Compound & Case & Method & Remark & Result \\
\hline
bare (10-10) face of AlN & Cl atom (bonded to Ta, and to Al of the surface; one of 4 alike) of intact adsorbed TaCl5, adsorption density 1.08 nm⁻² & PBEsol ΔSCF on r2SCAN+rVV10 geometries & not checked against measurements; partly dissociated, with a bond stretched by over 18%; at best metastable, as a reacted form is lower & Cl 2p3/2 CLS relative to gas-phase TaCl5 (Cl bonded to Ta, averaged over 5 atoms) -1.75 eV \\
adsorbate-free Ta (110) facet & Cl atom (in Cl3Hf; bonded to Hf, and to 3 Ta of the surface; one of 2 alike) of the adsorbed product of the step HfCl4 → HfCl3* + Cl*, adsorption density 0.81 nm⁻² & PBEsol ΔSCF on r2SCAN+rVV10 geometries & not checked against measurements; the product may have lower forms & ΔBE(Cl 2p3/2) vs. Cl bonded to Hf in HfCl4(g) (adsorbate-free surface work function Φ added) -0.97 eV \\
(0001) face of beta-Si3N4 bearing 6.0 OH and 6.0 NH species per square nanometre & Cl atom (bonded to Al; accepting an H bond from N, accepting 2 H bonds from O) of intact adsorbed AlMe2Cl, adsorption density 0.67 nm⁻² & HSE06 ΔSCF on r2SCAN+rVV10 geometries & not checked against measurements; the surface is metastable, as it has a lower form; a bond of the surface opens & Cl 2p3/2 core-level shift vs. gas-phase dimethylaluminum chloride (Cl bonded to Al) -1.56 eV \\
bare Mo(110) & Cl atom (bonded to W, and to 3 Mo of the surface; one of 2 alike) of intact adsorbed WOCl4, coverage 0.89 per nm² & PBEsol ΔSCF on r2SCAN+rVV10 geometries & not checked against measurements; partly dissociated, with a bond stretched by over 18%; at best metastable, as a reacted form is lower & ΔBE(Cl 2p3/2) vs. Cl bonded to W in WOCl4(g) (adsorbate-free surface work function Φ added) -1.75 eV \\
bare (110) face of InAs & Cl atom (bonded to In of the surface) of the adsorbed product of the step TiCl4 → TiCl3* + Cl*, adsorption density 0.64 nm⁻² & r2SCAN ΔSCF on r2SCAN+rVV10 geometries & not checked against measurements; the product may have lower forms & Cl 2p3/2 binding energy shift relative to Cl bonded to Ti in gas-phase TiCl4 -3.65 eV; initial-state term of ΔE_B(Cl 2p3/2) relative to Cl attached to Ti in TiCl4 gas -1.98 eV; final-state contribution to the Cl 2p3/2 core-level shift relative to Cl bonded to Ti in gas-phase TiCl4 -1.67 eV \\
HfO2(001) (monoclinic, hydroxylated, bridging OH at 7.6 nm⁻²) & Cl atom (bonded to Hf, and to Hf of the surface; accepting an H bond from O) of intact adsorbed HfCl4, adsorption density 0.95 nm⁻² & PBEsol ΔSCF on r2SCAN+rVV10 geometries & not checked against measurements; partly dissociated, with a bond stretched by over 18% & Cl 2p3/2 binding energy shift relative to Cl bonded to Hf in gas-phase HfCl4 -2.24 eV \\
Ge(100)-(2×1) with every dimer capped by one OH and one H, the OH groups aligned on one side of the row & Cl atom (bonded to Mo; one of 2 alike) of intact adsorbed MoO2Cl2, adsorption density 0.78 nm⁻² & r2SCAN ΔSCF on r2SCAN+rVV10 geometries & not checked against measurements; less sure, as electrons probably drifted into a level that the hole pulls down & Cl 2p3/2 binding energy shift relative to Cl bonded to Mo in gas-phase MoO2Cl2 -2.97 eV; final-state contribution to the Cl 2p3/2 core-level shift relative to Cl bonded to Mo in gas-phase MoO2Cl2 -1.71 eV \\
bare Cu(110) & Cl atom (bonded to 2 Cu of the surface) of the adsorbed product of the step MoO2Cl2 → MoO2Cl* + Cl*, coverage 0.93 per nm² & RPBE ΔSCF on r2SCAN+rVV10 geometries & not checked against measurements; not fully relaxed in its magnetic state; the product may have lower forms & ΔBE(Cl 2p3/2) vs. Cl bonded to Mo in MoO2Cl2(g) (adsorbate-free surface work function Φ added) -4.04 eV \\
adsorbate-free Ir (111) facet & Cl atom (bonded to Si, and to Ir of the surface) of intact adsorbed SiMe2Cl2, adsorption density 0.98 nm⁻² & r2SCAN ΔSCF on r2SCAN+rVV10 geometries & not checked against measurements; at best metastable, as a reacted form is lower & core-level Cl 2p3/2 binding-energy shift (relative to Cl bonded to Si in gaseous SiMe2Cl2, after adding the adsorbate-free surface's work function) -0.94 eV; initial-state part of the Cl 2p3/2 shift (relative to Cl bonded to Si in gaseous SiMe2Cl2, after adding the adsorbate-free surface's work function) 1.68 eV; final-state (screening) part of the Cl 2p3/2 shift (relative to Cl bonded to Si in gaseous SiMe2Cl2, after adding the adsorbate-free surface's work function) -2.62 eV \\
clean p(2×2)-reconstructed Si0.5Ge0.5(100) surface with asymmetric dimers & Cl atom (bonded to Si; Cl-Si 2.11 Å; one of 4 alike) of intact adsorbed Si2Cl6, adsorption density 0.82 nm⁻² & PBEsol ΔSCF on r2SCAN+rVV10 geometries & not checked against measurements; one random arrangement of the alloy; at best metastable, as a reacted form is lower & Cl 2p3/2 binding energy shift relative to Cl bonded to Si in gas-phase Si2Cl6 -2.48 eV \\
unpassivated Si(111) surface in the 2×2 adatom–rest-atom structure & Cl atom (bonded to Si of the surface) of reacted BCl3 (split into BCl2 (on Si) and Cl (on Si)), adsorption density 0.65 nm⁻² & HSE06 ΔSCF on r2SCAN+rVV10 geometries & not checked against measurements; the real surface's full reconstruction is left out; other products may be lower & Cl 2p3/2 binding energy shift relative to Cl bonded to B in gas-phase BCl3 -2.94 eV \\
a-SiO2 with CH3 bonded to surface Si at 4.1 groups/nm² & Cl atom (bonded to Ta; Cl-Ta 2.31 Å; one of 4 alike) of intact adsorbed TaCl5, adsorption density 0.69 nm⁻² & r2SCAN ΔSCF on r2SCAN+rVV10 geometries & not checked against measurements; one small patch, and a learned potential made the glass & Cl 2p3/2 CLS relative to gas-phase TaCl5 (Cl bonded to Ta, averaged over 5 atoms) -1.83 eV; ΔE_IS(Cl 2p3/2) relative to Cl bonded to Ta in gaseous TaCl5, averaged over 5 such Cl atoms -1.05 eV; final-state component of the Cl 2p3/2 core-level shift (CLS) vs. Cl bonded to Ta in gas-phase TaCl5, mean of 5 such atoms -0.78 eV \\